Simulation summary

| crystal | system | theory | Bader charge of Ga (average) [e] | Bader charge of Yb (average) [e] | Bader charge of N (average) [e] |
|---|---|---|---|---|---|
| layered hexagonal (held flat) GaN with Yb on 33.3% of the cation sites | stress-free, one quasi-random Ga32Yb16N48 cell | r2SCAN+rVV10 | 1.64 | 1.94 | -1.74 |